DFT results

GGA-PBEsol predicts that YRhSi3 [I4mm] has an E_form of -0.86 eV atom⁻¹.

r²SCAN predicts that ScAlO3 (scandium orthoaluminate) [P63cm] has an E_form of -3.57 eV atom⁻¹.